Calculated properties

* CuAu-I ordered In₀.₅Ga₀.₅As (P4̄m2), substitutional niobium impurity at the gallium site, an ordered alloy, in its lowest form at each charge: r2SCAN meta-GGA (remark: not checked against measurements) lowest of the three principal elastic dipole components, charge +1, Fermi level pinned to the VBM (positive = lattice dilation) 0.8 eV, intermediate principal double-force moment of the defect (elastic dipole, positive = expansive), charge +1, Fermi level at the top of the valence band 4.8 eV, largest principal value of the elastic dipole tensor in charge state +1 with the Fermi level at the VBM (positive for lattice expansion) 4.8 eV
* bare Ta(110), reaction C5H5* → C5H4* + H* (ligand's decomposition on a metal; following CpH → C5H5* + H), 1.23 nm² cell: rev-vdW-DF2//r2SCAN+rVV10 (remark: not checked against measurements) energy of the products relative to the reactants -0.43 eV, reaction energy for forming the product at the most favorable site found -0.71 eV
* an O vacancy with added S near the interface of amorphous Al2O3 on β-Ga2O3(-201), 1.1 Å into the amorphous Al2O3 from interface 1: HSE06 hybrid DFT (remark: one site in one model; a metastable level; includes a wider rearrangement of the stack; this method missed its lab check) (+2/+1) charge transition level above the VBM of β-Ga₂O₃ 2.58 eV
* gaseous PbOCl2, name: dichlorooxolead: binary-encounter-Bethe (BEB) theory on G0W0 levels//ωB97X-D3(BJ) (remark: not checked against measurements; too low, as an outer core shell is left out) energy of the electron-impact ionisation cross-section maximum 70 eV
* a 6-atom Cu cluster on Si(110), with one H on each top Si atom, lowest form found, unreacted with the surface: rev-vdW-DF2 (remark: the same calculation in r2SCAN+rVV10 missed its lab check; includes a change of depth between the clusters; a larger cell may hold a lower, longer shape; rests on an intact structure that is metastable against reacting with the surface) fragmentation energy into adsorbed clusters of 4 and 2 atoms 1.57 eV
* wet-chemical oxidation of the Ge-Ge bond in the germanium model cluster GeH(GeH₃)(OH)-GeH₃ by aqueous H₂O₂ containing NH₃, 3 further explicit waters, etchant at 1 mol/L, its parts already together, an alternative to the lowest path found, multistep oxidation: ωB97M-V/C-PCM//B3LYP-D4 (remark: this method missed its lab check; ωB97M-V's barriers for Ge and SiGe are far above those from measured etch rates) activation free energy at 25 °C (largest rise from the reactants or any earlier minimum) 117.8 kJ mol⁻¹
* interstitial H near the interface of Al2O3 on cation-terminated In0.5Ga0.5As(001), 7.3 Å into the In0.5Ga0.5As from interface 1, the upper cation-terminated (001) face of In0.5Ga0.5As against Al2O3, bonded to 1 As at charge +1, bonded to 1 Ga at charge -1: r2SCAN meta-GGA (remark: one site in one model; shallow levels aren't counted) defect charge q stable over the whole In₀.₅Ga₀.₅As bandgap 1 e
* crystalline BP (F-43m) containing 3.12 Be_B impurities per hundred B sites (1.3×10²¹ cm⁻³), periodic array of neutral dopants, at the undoped r2SCAN lattice: r2SCAN meta-GGA (remark: not checked against measurements) mean linear eigenstrain of the cell 0.252 %, (Δa/a)/N_dopant 1.88 Å^3, calculated lattice-strain contribution to the doping-induced band gap change 0.010 eV
* gas-phase reaction SiH₂I₂ + (CH₃)₃CNH₂ → SiH₂INHC(CH₃)₃ + HI: transition-state theory with Eckart tunneling on ωB97M-V//ωB97X-D3(BJ) (remark: this method missed its lab check on rates) log₁₀ reaction probability per collision (100 °C, high-pressure limit) -6.1, log₁₀ reaction probability per collision (200 °C, high-pressure limit) -6.1, log₁₀ reaction probability per collision (300 °C, high-pressure limit) -6.1, log₁₀ reaction probability per collision (400 °C, high-pressure limit) -6.1
* gaseous LaEt2(NH2), name: amidodiethyllanthanum: binary-encounter-Bethe (BEB) theory on Hartree-Fock orbitals with an ωB97M-V threshold (remark: not checked against measurements) total electron ionization cross section at 8 eV 0.115 Å², total electron ionization cross section at 10 eV 1.09 Å², total electron ionization cross section at 12 eV 2.29 Å², total electron ionization cross section at 15 eV 4.47 Å², total electron ionization cross section at 20 eV 8.77 Å², total electron ionization cross section at 30 eV 14.6 Å²
* Co(CH₂CHCH₂)(CO)₃* + H* → Co(CO)₃* + CH₃CHCH₂* at the Si-terminated (111) facet of CoSi₂ with 8.1 H per nm² already preadsorbed, 1.49 nm² cell: harmonic transition-state theory on rev-vdW-DF2 (remark: this method missed its lab check on clean surfaces' barriers; the layer has a lower arrangement that the search missed; the barrier may be far too high, as the path may not begin at the reactant's lowest pose; only an estimate, as no saddle converged; may be too fast, as any rise to the separated fragments isn't counted) log10 of the site-normalized forward rate constant in s⁻¹ at unit coverages, 200 °C -5.5, log10 of the site-normalized forward rate constant in s⁻¹ at unit coverages, 300 °C -2.2, log10 of the site-normalized forward rate constant in s⁻¹ at unit coverages, 400 °C 0.1
* hydroxylated m-HfO₂(1̄11) slab with 2.3 singly coordinated and 2.3 bridge-bonded OH groups per nm² of surface, I atom (in I3Si; bonded to Si; one of 2 alike) of reacted SiI4 (split into I3Si (on Hf and O) and I (on Hf)), coverage 0.76 per nm²: PBEsol ΔSCF on r2SCAN+rVV10 geometries (remark: its lab check passed, but had no case like this; other products may be lower) I 3d5/2 binding energy (referenced to the vacuum level of the adsorbate-free surface, calibrated to one measured line) 625.53 eV
* aqueous cleavage of the Si-O bond of SiF-O at a corner of the cube Si8O12, whose other corners bear H (a cluster model of SiO2) by HF with H3O⁺, 3 further explicit waters, etchant at 1 mol/L, its parts already together, associative path: ωB97M-V/SMD//B3LYP-D4 (remark: this method missed its lab check) electronic energy of the pre-reaction complex with respect to the separated reactants -24.8 kJ mol⁻¹, electronic energy of TS1 (Si–F bond formation and H transfer) relative to the separated reactants 7.8 kJ mol⁻¹, electronic energy change on forming the intermediate adduct from the isolated reactants -13.1 kJ mol⁻¹, E_elec(TS2, Si–O breaking and H transfer) − E_elec(separated reactants) -3.5 kJ mol⁻¹, electronic energy of the exit-channel complex relative to the separated-reactant asymptote -38.6 kJ mol⁻¹
* Ga₂O₃ (amorphous), Ga atom (bonded to 5 O; 2.45 Å from the defect) at interstitial H (charge +1; as a hydroxyl; nearest metals Ga at 2.4 Å, Ga at 2.4 Å, Ga at 2.5 Å, Ga at 2.5 Å and Ga at 2.6 Å): r2SCAN meta-GGA (remark: not checked against measurements; a learned potential made the glass; without the cell's charged background, about 0.2 eV higher per unit of positive charge; with the core hole its sign may differ) Ga 1s binding energy shift in the initial-state approximation, relative to the Ga mean in the pristine film 0.36 eV, initial-state Ga 1s core-level shift (CLS) from the same atom's binding energy in the pristine structure 0.49 eV
* rhodium metal (Rh) (Fm3̄m), random substitution of rhodium by niobium, 12.0 per 100 lattice sites, atoms at rest, averaged over directions: PBEsol + Kubo-Greenwood residual resistivity ρ0 32.3 micro-ohm cm, specific residual resistivity of the defects ρ0/c 2.7 μΩ cm per % of sites
* the reaction Rh(CH2CHCH2)(CO)2* → Rh(CH2CHCH)(CO)2* + H* on Si-terminated MnP-type RhSi(011) (axes b < a < c) precovered with 12.6 H per nm², 1.58 nm² cell: rev-vdW-DF2 (remark: this method missed its lab check on clean surfaces' barriers; the layer rearranges into a higher form than its reference, and a lower one may exist) activation barrier relative to the adsorbed reactant 1.98 eV, saddle-point energy with respect to the gaseous reactant 0.29 eV, ETS(covered) − ETS(clean), both relative to the gas phase 1.73 eV
* interface-adjacent O vacancy for o-Hf₀.₅Zr₀.₅O₂(100) on a-Al₂O₃, 1.3 Å into the amorphous Al2O3 from interface 1, total charge 0, reaction: the O vacancy + H2 → 2 H on its cations: RPBE + transition-state theory with a kT/h prefactor (remark: one path at one site in one model; the H2 is bound to the site; not checked against measurements) common logarithm of the zero-point-corrected back-reaction rate in s⁻¹ at 125 °C -13.0, common logarithm of the zero-point-corrected back-reaction rate in s⁻¹ at 400 °C -2.2
* Si/Ti-terminated TiSi(210) with one Si atom 0.7 Å below the surface replaced by Ir, axes b < c < a: r2SCAN+rVV10 on rescaled rev-vdW-DF2 geometries (remark: the same calculation in rev-vdW-DF2 missed its lab check on pure metals) substitution energy E_sub (Ir on the Si site, elemental solid reference states) 0.42 eV, segregation energy relative to the equivalent site 5.0 Å below the surface (negative if this site is favored) -0.28 eV
* zinc blende gallium(III) phosphide, complex of the gallium vacancy and a substitutional cadmium impurity at the gallium site, in its lowest form at each charge: HSE06 hybrid DFT (remark: the pair may not be bound; not checked against measurements) Fermi level above EV at which the stable charge state changes between -2 and -3, for a hydrostatic volume change of -1.5% 1.401 eV, Fermi level above EV at which the stable charge state changes between -2 and -3, for a hydrostatic volume change of +1.5% 1.267 eV, Ev-referenced -2/-3 charge-state transition energy at -2% biaxial strain in the (001) plane, most favourable orientation 1.484 eV, Ev-referenced -2/-3 charge-state transition energy at +2% biaxial strain in the (001) plane, most favourable orientation 1.168 eV, thermodynamic transition level (-2/-3) relative to the valence band maximum, uniaxial stress along [110] giving -1% strain, energetically preferred orientation 1.404 eV, thermodynamic transition level (-2/-3) relative to the valence band maximum, uniaxial stress along [110] giving +1% strain, energetically preferred orientation 1.317 eV
* α-quartz silicon dioxide, complex of a substitutional tin impurity at the silicon site and a substitutional sulfur impurity at the oxygen site, charge +3, spin 1/2, about C1 symmetry, nucleus: Si with 4 O at 1.57 to 1.75 Å, 2.95 Å from the atom with the most spin: PBEsol on HSE06 geometries spin density integrated over the atom's Voronoi cell 0.003 electrons
* the aqueous cleavage of the Si-O bond of SiF3-OSi(OH)3 (a cluster model of SiO2) by OH⁻, 6 further explicit waters, etchant at 1 mol/L, associative path: LC-ωPBE-D3(BJ)/SMD//B3LYP-D4 (remark: this method missed its lab check; in ωB97M-V/SMD it lies below a neighboring minimum, so is no barrier from that side) ΔG(TS4) vs. separated reactants (2 H transfers, 25 °C) -40.0 kJ mol⁻¹, free energy of the fifth transition state (hydrogen transfer) with respect to the isolated reactants at 25 °C -39.1 kJ mol⁻¹
* indium gallium oxide (amorphous, 1 In per 1 Ga), Ga atom (bonded to 4 O; 2.84 Å from the defect) at an O vacancy (charge +2; the missing O was bonded to 1 In and 2 Ga; nearest metals Ga at 2.2 Å, Ga at 2.3 Å, In at 2.5 Å, Ga at 2.8 Å and Ga at 3.6 Å): HSE06 on r2SCAN geometries (remark: such values missed their lab check; a learned potential made the glass) gallium-71 quadrupolar coupling C_Q 8.3 MHz
* germanium (Ge) (Fd3̄m), W substituting for Ge at the 90° Shockley partial, Burgers vector 1/6⟨112⟩, line along ⟨110⟩, glide plane (111), core structure: glide set, with the double-period reconstruction, one defect per 16.1 Å of line: r2SCAN meta-GGA (remark: this method missed its lab check in Si) binding energy to the dislocation (positive = attractive) at a Fermi level 0.02 eV above the VBM 0.80 eV, binding energy to the dislocation (positive = attractive) at a Fermi level 0.24 eV above the VBM 0.99 eV
* bare (0001) face of beta-Si₃N₄, reacted Ti(NMe2)4 (split into C6H18N3Ti (on N and Si) and C2H6N (on Si)), coverage 0.67 per nm²: r2SCAN on r2SCAN+rVV10 geometries (remark: the surface is metastable, as it has a lower form; other products may be lower) vacuum-level shift upon adsorption (vs. the adsorbate-free surface) -1.35 eV